Calculated properties

## Pt/Ag(111) (single adatom, 1.5% biaxial tensile strain)
r²SCAN+rVV10 results
shortest distance to an Ag atom at the most stable adsorption site: 2.60 angstrom
elevation above the unadsorbed surface's outermost atom at the energetically lowest site: 1.85 angstrom
QTAIM (Bader) charge at the minimum-energy site: -0.44 e
magnitude of the Hirshfeld atomic spin population N↑ − N↓ of the adatom at the minimum-energy site: 0.00 Bohr magnetons